DFT results

crystal & space group & case & functional & result & measured \\
\hline
tetragonal silicon carbide (SiC) & P4̄m2, no. 115 & - & optB88-vdW & near-Fermi-level density of states (DOS, window half-width ≈ 0.2 eV) 0.276 states/eV per atom & - \\
tetragonal Ti₂TaVN₂ & P4mm, no. 99 & ε_biax = -1.5% in the (100) plane, all other strains zero & PBEsol+DMFT & largest local d moment surviving at long times in the paramagnet 0.197 Bohr magnetons; instantaneous d-shell moment (maximum over sites) 1.816 Bohr magnetons; quasiparticle mass enhancement factor m*/mb 1.198 & - \\
hexagonal Sc₇P₃ & P6₃mc, no. 186 & - & MS-PBEl & near-Fermi-level density of states (DOS, window half-width ≈ 0.4 eV) 0.856 states/eV per atom & - \\
cubic Ag₇Cu & Fm3̄m, no. 225 & - & GFN1-xTB (tight binding) & VRH shear modulus G 22.91 GPa; polycrystalline Young's modulus (Hill) 64.23 GPa; stiffness matrix element C11 128.4 GPa; stiffness matrix element C12 99.02 GPa; stiffness matrix element C44 30.85 GPa; Poisson's ratio νH in the Hill approximation 0.402 & - \\
tetragonal Zr₄TaN₄ & I4/m, no. 87 & - & SCAN & near-Fermi-level density of states (DOS, window half-width ≈ 0.2 eV) 0.289 states/eV per atom & - \\
tetragonal CaRhP & P4₂/mmc, no. 131 & - & DFT (PBEsol) & average volume per atom 22.1 A^3/atom & - \\
bcc niobium & - & - & DFT (r2SCAN) & cell length a 3.302 Å; ρ_calc 8.573 g/cm^3; average nearest-neighbor distance 2.859 Å; minimum pair distance r_min around Nb sites 2.859 Å & a = 3.29 Å (bcc, 298 K), density 8.58 g/cm³ (298 K, from structural data) \\
monoclinic Pd₄CuAg & C2/m, no. 12 & - & BEEF-vdW & near-Fermi-level density of states (DOS, window half-width ≈ 0.2 eV) 1.290 states/eV per atom & - \\
monoclinic Na₂YLaTe₄ & P2/m, no. 10 & - & r2SCAN-L & ΔEf -1.56 eV atom⁻¹ & - \\
cubic Rb₂NbCl₆ & Fm3̄m, no. 225 & - & DFT (PBEsol) & average volume per atom 27.2 A^3/atom & - \\
tetragonal K₂GeBr₆ & I4/m, no. 87 & - & DFT (r2SCAN) & average volume per atom 31.2 A^3/atom & - \\
monoclinic rhenium oxytetrafluoride (ReOF₄) & C2/c, no. 15 & - & rev-vdW-DF2 & largest atomic spin magnetic moment 0.793 Bohr magnetons & - \\